Calculated properties

formula, space group, functional, remark, highest-frequency Γ mode without LO–TO splitting [1/cm]
orthorhombic Ag3NbSe2Te2, "Fmm2, no. 42", PET-OMat-S (machine-learned potential), without LO-TO splitting, 312